Calculated properties

We ran LDA on a (111) superlattice of perovskite SrTiO3 and BaTiO3 (2 and 2 cation planes in turn, stress-free) (remark: not checked against measurements) and found that its energy relative to 0.5 perovskite SrTiO3 + 0.5 perovskite BaTiO3 is 24.3 meV per formula unit.